| formula | space group | method | result | measured |
|---|---|---|---|---|
| RbKLiAlF6 | R-3m | r²SCAN | CBM effective mass 0.54 mₑ | - |
| AgLaO3 | Pbcm | r²SCAN shifted to the HSE06 gap | long-wavelength index of refraction 2.36; clamped-ion dielectric permittivity ε(∞) 5.58; optical constant n at 589 nm 2.56; long-wavelength birefringence 0.402; birefringence Δn at 589 nm 0.534; direct optical absorption onset E_onset at 1 μm⁻¹ 2.84 eV | - |
| NbNi14Cu | P4/mmm | r²SCAN | ρλ figure of merit along the worst transport axis 14.8 ×10⁻¹⁶ Ω m²; transport spin polarisation 36 % | - |
| Y5Au4Al | P4/mmm | r²SCAN | hyperbolic window width 0.00 eV; average interband dielectric loss factor ε″ over the 800–2500 nm band 37 | - |
| AlBiS2 | P2/c | r²SCAN | second-order elastic constant C44 40.5 GPa; second-order elastic constant C55 25.7 GPa; second-order elastic constant C66 6.6 GPa; second-order elastic constant C15 44.2 GPa; second-order elastic constant C25 -3.4 GPa; second-order elastic constant C35 -19.8 GPa | - |
| LiCmOSe | P4/nmm | r²SCAN shifted to the HSE06 gap | index of refraction at 589 nm for light polarized perpendicular to the c-axis 2.50; c-axis refractive index at 589 nm 2.39 | - |
| Sn3GaTi12 | Pmmm | r²SCAN | Vzz at the Ga nucleus -1.03 ×10²¹ V/m²; asymmetry parameter η of the Ga EFG tensor 0.31; magnitude of CQ(Ga) 4.26 MHz; maximum gallium nuclear quadrupole resonance (NQR) frequency 2.16 MHz | - |
| LaCeSe2F2 | P4mm | r²SCAN | site-projected magnetic moment of Ce 0.97 μB | - |
| La2PtSn4 | Amm2 | r²SCAN | average volume per atom 27.4 A^3/atom | - |
| NpUCe2N6 | P2_1/c | r²SCAN | shortest Np–N distance 2.08 Å; shortest U–N distance 2.10 Å; shortest Ce–N distance 2.42 Å | - |
| Au6Mg5Ge | Cmmm | r²SCAN | Au 5d PDOS at EF (states/eV/Au atom) 0.058; Ge 4s PDOS at EF (states/eV/Ge atom) 0.083; Ge 4p PDOS at EF (states/eV/Ge atom) 0.50 | - |
| Bi5S7 | C2/m | r²SCAN+rVV10 | σ_abs/V for a small spherical nanoparticle in water at λ = 400–700 nm 5.2 μm²/μm³; σ_abs/V for a small spherical nanoparticle in water at λ = 700–1350 nm 5.0 μm²/μm³ | - |
| NiLaN | P4_2/mmc | r²SCAN | second-order elastic constant C11 245 GPa; second-order elastic constant C12 93.7 GPa; second-order elastic constant C13 78.9 GPa; second-order elastic constant C33 205 GPa; second-order elastic constant C44 37.3 GPa; second-order elastic constant C66 29.3 GPa | - |
| GaIn2Ni2 | Immm | r²SCAN | bulk modulus 115 GPa | - |
| CoMg6O8 | Fm-3m | r²SCAN+U | net spin moment 0.00 μB/atom | - |
| Cu3As | I-43d | r²SCAN | average Cu Bader charge 0.16 e; average As Bader charge -0.47 e | - |
| Au2Pd3Ti2 | C2/m | r²SCAN | Vzz at the Ti nucleus 0.94 ×10²¹ V/m²; asymmetry parameter η of the Ti EFG tensor 1; magnitude of CQ(Ti) 5.62 MHz; maximum titanium nuclear quadrupole resonance (NQR) frequency 1.08 MHz | - |
| LaNbO6Te | P-1 | r²SCAN | second-order elastic constant C45 -0.1 GPa; second-order elastic constant C46 9.3 GPa; second-order elastic constant C56 7.6 GPa | - |
| Ta2Ru3Si2 | R3m | r²SCAN | B/G 2.24; speed of longitudinal sound waves 5.96 km/s; S-wave velocity VS 3.15 km/s; average elastic wave velocity vm 3.52 km/s; θD 422 K; minimum phonon thermal conductivity 1.1 W/m-K | - |
| Fr2SCl6 | Fm-3m | r²SCAN+rVV10 | m*_DOS (electrons) 1.8 mₑ; conduction-band effective DOS at 300 K 5.8e+19 cm^-3; energy separation to the next conduction band 0.70 eV; hole effective mass mh* 3.1 mₑ; hole density-of-states effective mass 10 mₑ; effective valence band density of states (300 K) 8e+20 cm^-3 | - |
| Ga2Li2KGe2 | R-3m | r²SCAN | density of states at the Fermi energy 0.17 per eV per atom | - |
| Bi6SnIn2Ba3 | P-3m1 | r²SCAN+rVV10 | density of states at the Fermi energy 0.42 per eV per atom | - |
| Sn2CaAs2 | R-3m | r²SCAN+rVV10 | CIELAB lightness L* 74; CIELAB red-green coordinate a* 1; b* value -7; chroma C* 7 | - |
| Sr3S2I2 | C2/m | r²SCAN+rVV10 | average Sr Bader charge 1.53 e; average S Bader charge -1.50 e; average I Bader charge -0.79 e | - |
| Y2O3 | Pbca | r²SCAN shifted to the HSE06 gap | refractive index na at 589 nm 1.97; refractive index along the b axis at 589 nm 1.95; c-axis refractive index at 589 nm 1.95 | Y2O3 (bixbyite, Ia-3): refractive index 1.91 (at 589 nm); Y2O3 (cubic, Ia-3): refractive index 1.859 (ceramic, at 4000 nm) |
| InCs2F6 | P6_3mc | r²SCAN | ΔEf -2.56 eV atom⁻¹ | - |
| Ti2ZrBa3O9 | P-3m1 | r²SCAN shifted to the HSE06 gap | direct optical absorption onset E_onset at 1 μm⁻¹ 3.78 eV; calculated absorption onset relative to the band gap 0.18 eV; direct optical absorption onset E_onset at 10 μm⁻¹ 4.18 eV; direct contribution to the absorption coefficient at 589 nm 0.00 per μm; η_max of an ideal 0.5 μm thick solar cell (direct transitions only) 0.3 % | - |
| C5H4O3 | P2_12_12_1 | r²SCAN+rVV10 | carbon 2p occupation number per atom 2.5; band center ε_2p − E_VBM of occupied C states -4.45 eV; hydrogen 1s occupation number per atom 0.7; band center ε_1s − E_VBM of occupied H states -4.83 eV; oxygen 2p occupation number per atom 4.5; band center ε_2p − E_VBM of occupied O states -3.41 eV | - |
| Ag2Ni7La3 | R-3m | r²SCAN | CIELAB lightness L* 79; CIELAB red-green coordinate a* 1; b* value 2; chroma C* 2 | - |
| AlZnCo2 | Fm-3m | r²SCAN | net spin moment 0.00 μB/atom | - |
| Tl2Cd2(SO4)3 | P212121 | r²SCAN | m*_DOS (electrons) 5.3 mₑ; conduction-band effective DOS at 300 K 3e+20 cm^-3; energy separation to the next conduction band 0.00 eV; hole effective mass mh* 13 mₑ; hole density-of-states effective mass 13 mₑ; effective valence band density of states (300 K) 1.1e+21 cm^-3 | - |
| Sr2PtIrO6 | C2/m | r²SCAN | Vzz at the Sr nucleus -7.48 ×10²¹ V/m²; asymmetry parameter η of the Sr EFG tensor 0.37; magnitude of CQ(Sr) 55.1 MHz; maximum strontium nuclear quadrupole resonance (NQR) frequency 9.09 MHz | - |